First-principles data

SnBiSbO6 [P312, No. 149], Nb-for-Sn substitution | r²SCAN with HSE06 band edges (remark: further charges may be stable) | emission width at 300 K (hole capture at charge 0): 0.59 eV
La3SbO3 [C2/m], Cl on O's site, site 4i at 0.06 0 0.2, in the growth that favours it most | r²SCAN with HSE06 band edges | formation energy with Fermi level at valence band top (charge +1): 0.91 eV | formation energy with Fermi level at valence band top (charge 0): 1.36 eV